Simulation summary

AuAgB2C2 in P-3m1, ε_biax = -3% in the (0001) plane by r²SCAN+rVV10 => density of states within about 0.2 eV of the Fermi level 0.226 states/eV per atom
elemental tantalum (Ta) in Im-3m by optB88-vdW => density of states within about 0.2 eV of the Fermi level 1.387 states/eV per atom, mean Fermi velocity 5.850 10⁵ m/s
CrMn2AlN in P4/mmm by DFT-LDA => density of states within about 0.2 eV of the Fermi level 0.962 states/eV per atom, spin polarisation near the Fermi level 6.30 %, largest spin moment on one atom 0.958 μB
ordered MnSe0.5Te0.5 in R-3m, lattice parameters set to Mn2STe values by GGA-PBEsol (remark: doubtful) => density of states within about 0.2 eV of the Fermi level 0.237 states/eV per atom